Computed values

Calculations on a (10-10) slab of La2PdSb2 (P6_3mc, #186) (terminated by Sb (out of La2Sb) over 2 La (out of La2Sb) and Pd2Sb2) with r2SCAN+rVV10 yield a surface energy σ of 1.11 J/m^2.
Calculations on the (10-11) surface of PbSnTe2 (R-3m) (ending in half a plane of Pb over Te) with r2SCAN+rVV10 yield a surface energy σ of 0.43 J/m^2.
Calculations on a (20-1) slab of silver vanadium phosphorus oxide (C2/m, #12) (terminated by Ag2O over 3 O) with r2SCAN meta-GGA yield a surface energy σ of 0.36 J/m^2.
With r2SCAN+rVV10, we obtain for a (001) slab of RbVP2S7 (C2, #5) (terminated by a half layer of Rb over S) a surface energy σ of 0.23 J/m^2.
Calculations on a (201) slab of Y2MgSi2 (P4/mbm, #127) (terminated by Si over Y) with r2SCAN meta-GGA yield a surface energy σ of 1.33 J/m^2.
Calculations on a (111) slab of zinc molybdate (P2/c, #13) (terminated by O over O) with r2SCAN meta-GGA yield a surface energy σ of 0.60 J/m^2.
With r2SCAN meta-GGA, we obtain for a (111) slab of La3YO6 (Ia-3, #206) (terminated by 3 O over 3 O and 3 O) a surface energy σ of 0.78 J/m^2.
Calculations on the (112) surface of SrMgGa3 (I-4m2) (ending in Ga over SrMgGa) with r2SCAN meta-GGA yield a surface energy σ of 0.83 J/m^2.